Simulation summary

Formula & System & Theory & Remark & Result \\
\hline
α-cristobalite SiO$_2$(101) surface with 4.9 single silanol groups per nm² & C atom (in C8H21HfN2; bonded to 3 H and C; one of 4 alike) of the adsorbed product of the step O-Hf(NEt2)3* → O-HfH(NEt2)2* + EtN=CHMe (earlier: Hf(NEt2)4 binds at O-H and loses NEt2 as HNEt2), θ = 0.61 nm⁻² & PBEsol ΔSCF on r2SCAN+rVV10 geometries & its lab check passed, but had no case like this; the product may have lower forms & C 1s XPS binding energy referred to the vacuum level of the surface before adsorption and calibrated to a single measured peak 290.03 eV \\
bare alpha-Al$_2$O$_3$ (0001) & C atom (bonded to 3 H and C) of intact adsorbed EtCOOH, θ = 0.73 nm⁻² & HSE06 ΔSCF on r2SCAN+rVV10 geometries & at best metastable, as a reacted form is lower & C 1s XPS binding energy referred to the vacuum level of the surface before adsorption and calibrated to a single measured peak 290.85 eV \\
gaseous N,N'-diisopropylformamidine (HiPr-fmd) & C atom (bonded to H and 2 N), isolated molecule & r2SCAN ΔSCF on r2SCAN+rVV10 geometries & - & E$_B$(C 1s) (E$_{vac}$ = 0, calibrated to one experimental line) 291.88 eV; C 1s binding energy shift relative to C bonded to 4 H in gas-phase CH$_4$ 1.04 eV; initial-state C 1s chemical shift referenced to C bonded to 4 H atoms in the free CH$_4$ molecule 2.09 eV; final-state effect on the C 1s core-electron binding energy shift from C bonded to 4 H in gaseous CH$_4$ -1.05 eV \\
Ru(0001)-p(2×2)-O (θ = 1/4, hcp sites) & C atom (bonded to H and 2 C, and to Ru of the surface; one of 4 alike) of intact adsorbed benzaldehyde, θ = 0.99 nm⁻² & r2SCAN ΔSCF on r2SCAN+rVV10 geometries & its lab check passed, but had no case like this; a bond of the surface opens & binding energy of the C 1s photoemission line (zero at the Fermi level, calibrated using one measured line) 283.91 eV \\
(110) surface of molybdenum with a 2×1 superstructure of oxygen in threefold hollows at half-monolayer coverage & C atom (in C9H17HfN2; bonded to 3 H and N; one of 4 alike) of reacted HfCp(NMe2)3 (split into C9H17HfN2 (on Mo and O) and C2H6N (on Mo)), θ = 0.89 nm⁻² & RPBE ΔSCF on r2SCAN+rVV10 geometries & its lab check passed, but had no case like this; other products may be lower & binding energy of the C 1s photoemission line (zero at the Fermi level, calibrated using one measured line) 285.11 eV \\
bare Rh(111) surface & C atom (in C6H5CoO; bonded to O and Co, and to 3 Rh of the surface) of the adsorbed product of the step CoCp(CO)2 → Co(C5H5)(CO)* + CO*, θ = 1.01 nm⁻² & r2SCAN ΔSCF on r2SCAN+rVV10 geometries & its lab check passed, but had no case like this; the product may have lower forms & binding energy of the C 1s photoemission line (zero at the Fermi level, calibrated using one measured line) 285.31 eV \\
bare W(110) surface & C atom (in C3H9Si; bonded to 3 H and Si) of the adsorbed product of the step SiMe3(NMe2) → SiMe3* + NMe2*, θ = 0.88 nm⁻² & RPBE ΔSCF on r2SCAN+rVV10 geometries & its lab check passed, but had no case like this; the product may have lower forms & binding energy of the C 1s photoemission line (zero at the Fermi level, calibrated using one measured line) 283.91 eV \\
bare CoSi2(111), ending in a Si-Co-Si trilayer & C atom (bonded to 3 H and N; one of 8 alike) of intact adsorbed Ti(NMe2)4, coverage 0.91 per nm² & RPBE ΔSCF on r2SCAN+rVV10 geometries & its lab check passed, but had no case like this & binding energy of the C 1s photoemission line (zero at the Fermi level, calibrated using one measured line) 285.39 eV \\
gaseous (tert-butyl)phosphine (PH2(tBu)) & C atom (bonded to 3 H and C; one of 3 alike), isolated-molecule calculation & r2SCAN ΔSCF on r2SCAN+rVV10 geometries & - & E$_B$(C 1s) (E$_{vac}$ = 0, calibrated to one experimental line) 290.52 eV; C 1s binding energy shift relative to C bonded to 4 H in gas-phase CH$_4$ -0.32 eV; initial-state C 1s chemical shift referenced to C bonded to 4 H atoms in the free CH$_4$ molecule 0.45 eV; final-state effect on the C 1s core-electron binding energy shift from C bonded to 4 H in gaseous CH$_4$ -0.77 eV \\
Si(100)-(2×1), with one H on each dimer atom & C atom (in C5H9O2; bonded to H, O and 2 C) of reacted acetylacetone (enol) (turned into C5H9O2 (with H from the slab, on Si)), coverage 0.85 per nm² & HSE06 ΔSCF on r2SCAN+rVV10 geometries & other products may be lower & C 1s XPS binding energy referred to the vacuum level of the surface before adsorption and calibrated to a single measured peak 291.02 eV \\
gaseous butanethiol (BuSH) & C atom (bonded to 3 H and C), isolated molecule & PBEsol ΔSCF on r2SCAN+rVV10 geometries & - & E$_B$(C 1s) (E$_{vac}$ = 0, calibrated to one experimental line) 290.67 eV; C 1s binding energy shift relative to C bonded to 4 H in gas-phase CH$_4$ -0.17 eV \\
bare RuAl(110) & C atom (bonded to H and 2 C, and to Ru of the surface; one of 2 alike) of intact adsorbed CoCp2, coverage 1.00 per nm² & r2SCAN ΔSCF on r2SCAN+rVV10 geometries & its lab check passed, but had no case like this; partly dissociated, with a bond stretched by over 18%; at best metastable, as a reacted form is lower & binding energy of the C 1s photoemission line (zero at the Fermi level, calibrated using one measured line) 283.91 eV \\
gaseous 1,4-di-tert-butyl-1,4-diazabutadiene (tBu-dad) & C atom (bonded to H, N and C; one of 2 alike), isolated molecule & r2SCAN ΔSCF on r2SCAN+rVV10 geometries & - & E$_B$(C 1s) (E$_{vac}$ = 0, calibrated to one experimental line) 291.14 eV; C 1s binding energy shift relative to C bonded to 4 H in gas-phase CH$_4$ 0.30 eV; initial-state C 1s chemical shift referenced to C bonded to 4 H atoms in the free CH$_4$ molecule 1.60 eV; final-state effect on the C 1s core-electron binding energy shift from C bonded to 4 H in gaseous CH$_4$ -1.30 eV \\
bare AlN(10-10) & C atom (in CH3AlCl; bonded to 3 H and Al) of reacted AlMe2Cl (split into CH3AlCl (on Al and N) and CH3 (on Al)), coverage 1.08 per nm² & HSE06 ΔSCF on r2SCAN+rVV10 geometries & its lab check passed, but had no case like this; other products may be lower & C 1s XPS binding energy referred to the vacuum level of the surface before adsorption and calibrated to a single measured peak 288.38 eV \\
gaseous trimethoxo(pentamethylcyclopentadienyl)titanium (Ti(C5Me5)(OMe)3) & C atom (bonded to 3 H and C; one of 5 alike), isolated-molecule calculation & RPBE ΔSCF on r2SCAN+rVV10 geometries & - & E$_B$(C 1s) (E$_{vac}$ = 0, calibrated to one experimental line) 290.28 eV; C 1s binding energy shift relative to C bonded to 4 H in gas-phase CH$_4$ -0.56 eV \\
amorphous Si$_3$N$_4$ surface with 4.3 NH$_2$ and 4.3 NH groups per nm² & C atom (in C3H9Si; bonded to 3 H and Si; one of 3 alike) of the adsorbed product of the step N-H* + SiMe3(NMe2) → N-SiMe3* + HNMe2, θ = 0.86 nm⁻² & HSE06 ΔSCF on r2SCAN+rVV10 geometries & its lab check passed, but had no case like this; one small patch, and a learned potential made the glass; the surface is metastable, as it has a lower form; the product may have lower forms & C 1s XPS binding energy referred to the vacuum level of the surface before adsorption and calibrated to a single measured peak 288.38 eV \\